Computed values

| crystal | symmetry | system | method | result |
|---|---|---|---|---|
| hexagonal titanium sulfide TiS | #194 | - | HSE06 hybrid DFT | density of states within about 0.4 eV of the Fermi level 0.397 states/eV per atom |
| trigonal Ta₄Mn₆NiAu intermetallic | #164 | - | r2SCAN meta-GGA | density of states within about 0.4 eV of the Fermi level 0.845 states/eV per atom; energy of mixing from Ta2Mn3Au and Ta2Mn3Ni in the P63/mmc structure 8.251 meV/atom |
| La2CuGa4Al3 | C222 | In substituting for Al (5-fold site), 1 in 9 | optB88-vdW | density of states within about 0.4 eV of the Fermi level 0.303 states/eV per atom |
| tetragonal barium tantalum tin oxide Ba₃TaSn₂O₉ | #123 | - | r2SCAN meta-GGA | density of states within about 0.4 eV of the Fermi level 0.103 states/eV per atom |
| tetragonal TiVRh₂ intermetallic | #123 | - | r2SCAN meta-GGA | density of states within about 0.4 eV of the Fermi level 1.223 states/eV per atom; energy of mixing from TiRh and VRh in the P4/mmm structure 49.23 meV/atom |
| monoclinic Y₂Pt₃PdCd₂ intermetallic | #8 | - | vdW-DF2 | density of states within about 0.4 eV of the Fermi level 0.396 states/eV per atom |
| trigonal titanium rhodium arsenide TiRhAs | #157 | - | DFT (PBEsol) | density of states within about 0.4 eV of the Fermi level 0.726 states/eV per atom |
| orthorhombic FeNiPt intermetallic | #63 | - | DFT (PBEsol) | density of states within about 0.4 eV of the Fermi level 0.846 states/eV per atom; spin polarisation near the Fermi level -59.89 %; largest spin moment on one atom 2.958 μB |
| rhombohedral hafnium titanium niobium nitride Hf₃TiNbN₅ | #160 | neutral point defect Hf_Nb, 40-atom cell | r2SCAN meta-GGA | density of states within about 0.4 eV of the Fermi level 0.330 states/eV per atom |
| trigonal tantalum boride TaB₂ | #164 | point defect Al_Ta, 1 in 18 | r2SCAN meta-GGA | density of states within about 0.4 eV of the Fermi level 0.303 states/eV per atom |
| hexagonal niobium telluride NbTe₂ | #187 | - | HSEsol | density of states within about 0.4 eV of the Fermi level 0.661 states/eV per atom |
| tetragonal MgRh₂Ga₄ intermetallic | #136 | neutral point defect Mg_Rh, 28-atom cell | DFT (PBEsol) | density of states within about 0.4 eV of the Fermi level 0.352 states/eV per atom |
| tetragonal zirconium silicide Zr₂Si | #140 | point defect Ag_Si, 1 in 8 | DFT-LDA | density of states within about 0.4 eV of the Fermi level 0.758 states/eV per atom |
| A15 Cr₃Si | - | - | vdW-DF-C09 | density of states within about 0.4 eV of the Fermi level 0.673 states/eV per atom |
| orthorhombic Ni₅Al₃ intermetallic | #65 | point defect Zn_Ni (next to 4 Al and 8 Ni), 1 in 20 | r²SCAN+rVV10 | density of states within about 0.4 eV of the Fermi level 0.464 states/eV per atom |
| Zr4V4RuNi3 | Amm2 | - | r²SCAN+rVV10 | density of states within about 0.4 eV of the Fermi level 1.044 states/eV per atom |